DFT results

At the GGA-PBEsol level, the band of the Si-O stretch of OH bonded to Si (one mode per cell) at the reacting site after the step O-HfCl(OH)2* + H2O → O-Hf(OH)3* + HCl (earlier: HfCl4 binds at O-H and loses Cl as HCl, then H2O replaces the grafted group's Cl with OH, releasing HCl (twice)) on Q³ α-cristobalite SiO2(101) surface (4.9 SiOH nm⁻²) (computational cell 1.6 nm² in area) (remark: not checked against measurements; the product may have lower forms; rough, from few k-points) shows an in-plane infrared intensity Ix + Iy per cell of 130 km/mol. At the r2SCAN+rVV10 level, the band of the Si-H stretch of SiH2 bonded to N and O (the lower in wavenumber of 2 such; one mode per cell) at the reacting site before the step O-SiH2(NHtBu)* + H2O → O-SiH2(OH)* + tBuNH2 (earlier: SiH2(NHtBu)2 binds at O-H and loses NHtBu as tBuNH2) on a-InGaZnO4 surface at a coverage of 6.9 OH/nm² (computational cell 1.2 nm² in area) (remark: not checked against measurements; one small patch, and a learned potential made the glass) shows an IR intensity per cell with the field normal to the surface of 34 km/mol. At the rev-vdW-DF2 level, the band of the bend of CH bonded to two C and Ir (mixed with the C-C stretch of CH bonded to two C and Ir; the 5th highest in wavenumber of 6 such; 4 modes per cell) at the reacting site after the step RuCp2 → Ru(C5H5)* + C5H5* on Ir(111), with a quarter layer of O in fcc hollows (2×2) (computational cell 1.0 nm² in area) (remark: not checked against measurements; the product may have lower forms) shows an IR intensity per cell with the field normal to the surface of 0.1 km/mol. According to r2SCAN+rVV10, the band of the Hf-Cl stretch of Cl bonded to Hf (one mode per cell) at the reacting site after the step HfCl4 → HfCl3* + Cl* on Ru(0001), with a quarter layer of O in hcp hollows (2×2) (1.0 nm² cell) (remark: not checked against measurements; the product may have lower forms) has an IR intensity per cell with the field normal to the surface of 39 km/mol. According to rev-vdW-DF2, the band of the Si-C stretch of CH3 bonded to Si (mixed with the symmetric Si-N stretch of NH bonded to two Si; one mode per cell) at the reacting site after the step N-H* + SiMe3Cl → N-SiMe3* + HCl on β-Si3N4(0001) covered with NH2 (6.0 nm⁻²) and NH (6.0 nm⁻²) (computational cell 1.5 nm² in area) (remark: not checked against measurements; the product may have lower forms; less sure, as it couples to atoms that were held) has an IR intensity per cell with the field normal to the surface of 4.0 km/mol. At the r2SCAN+rVV10 level, the band of the O-H stretch of hydrogen-bonded OH bonded to three Mg (3 modes per cell) at the reacting site after the step O-H* + HfCl4 → O-HfCl3* + HCl on hydroxylated MgO(111) surface (13.1 bridging OH/nm²) (computational cell 0.9 nm² in area) (remark: not checked against measurements; the product may have lower forms) shows an IR intensity per cell with the field normal to the surface of 260 km/mol. At the r2SCAN+rVV10 level, the band of the Hf-Cl stretch of Cl bonded to Hf (one mode per cell) at the reacting site after the step HfCl3* → HfCl2* + Cl* (earlier: HfCl4 dissociates at its bond to Cl) on clean (-111) facet of m-HfO2 (computational cell 1.3 nm² in area) (remark: not checked against measurements; the product may have lower forms; less sure, as it couples to atoms that were held) shows an IR intensity per cell with the field normal to the surface of 56 km/mol. At the rev-vdW-DF2 level, the band of the Si-H stretch of SiH bonded to three Si (mixed with the antisymmetric Ge-H stretch of GeH3 bonded to Ge; 2 modes per cell) at the reacting site after the step Ge2H6(g) → GeH3* + GeH3* (at two bonded surface atoms (bare Ge and bare Ge)) on H-terminated Si(110) (apart from the reaction site) (computational cell 1.3 nm² in area) (remark: not checked against measurements; the product may have lower forms) shows an IR intensity per cell with the field normal to the surface of 4.7 km/mol. According to rev-vdW-DF2, the band of the N-H stretch of weakly hydrogen-bonded NH bonded to three Ga (one mode per cell) at the reacting site before the step N-H* + HfCl4 → N-HfCl3* + HCl on GaN(10-10) with NH2 and H coadsorbed one per site on all first-layer Ga and N atoms respectively (computational cell 1.0 nm² in area) (remark: not checked against measurements) has an IR intensity per cell with the field normal to the surface of 9.6 km/mol. At the rev-vdW-DF2 level, the band of the antisymmetric N-C stretch of CH3 bonded to N (mixed with the rock of CH3 bonded to N; the lower in wavenumber of 2 such; one mode per cell) at the reacting site before the step NMe2* + H* → HNMe2 (earlier: HNMe2 dissociates at a bond to H) on bare Rh(111) surface (computational cell 1.0 nm² in area) (remark: not checked against measurements) shows an IR intensity per cell with the field normal to the surface of 0.0 km/mol. At the rev-vdW-DF2 level, the band of the C-H stretch of CH bonded to two C and Mo (2 modes per cell) at the reacting site after the step C5H5* → C5H4* + H* (earlier: Cp is adsorbed alone) on bare Mo(110) surface (computational cell 1.1 nm² in area) (remark: not checked against measurements; the product may have lower forms) shows an IR intensity per cell with the field normal to the surface of 0.0 km/mol. According to rev-vdW-DF2, the band of the Hf-Cl stretch of Cl bonded to Hf (one mode per cell) at the reacting site after the step HfCl4 → HfCl3* + Cl* on clean (-111) facet of m-ZrO2 (computational cell 1.3 nm² in area) (remark: not checked against measurements; the product may have lower forms; less sure, as it couples to atoms that were held) has an IR intensity per cell with the field normal to the surface of 23 km/mol. According to rev-vdW-DF2, the band of the bend of OH bonded to three Al (the lower in wavenumber of 2 such; one mode per cell) at the reacting site after the step O-SiMe3* + AlMe3 → O-AlMe2* + SiMe4 (earlier: SiMe3(NMe2) binds at O-H and loses NMe2 as HNMe2) on hydroxylated α-Al2O3(0001), with 15.3 bridging OH per nm² (1.4 nm² cell) (remark: not checked against measurements; the product may have lower forms; less sure, as it couples to atoms that were held) has an IR intensity per cell with the field normal to the surface of 17 km/mol. According to GGA-PBEsol, the band of the Si-Si stretch of SiH3 bonded to Si (mixed with the motion of the slab's own bonds; one mode per cell) at the reacting site after the step SiH4(g) → SiH3* + H* (at the two atoms of one dimer (bare Si and bare Si)) on clean Si0.5Ge0.5(001)-2×1 (2.5 nm² cell) (remark: not checked against measurements; the product may have lower forms) has an IR intensity per cell with the field normal to the surface of 0.4 km/mol.